DFT results

compound & symmetry & method & calculated direct band gap [eV] & expt. \\
\hline
CeOs4P12 & Im-3 & PBE0 & 0.85 & optical gap 0.3 eV (filled skutterudite, optical) \\